First-principles data

formula; system; theory; remark; infrared intensity per cell for polarization perpendicular to the surface [km/mol]
NH2/NH-terminated β-Si3N4(0001) (6.0 NH2 nm⁻², 6.0 NH nm⁻²); "band of the bend of NH bonded to two Si (one mode per cell) at the reacting site before the step N-MoF5* + NH3 → N-MoF4(NH2)* + HF (earlier: MoF6 binds at N-H and loses F as HF; one surface proton had also moved), 1.5 nm² supercell"; PBEsol; not checked against measurements; 6.0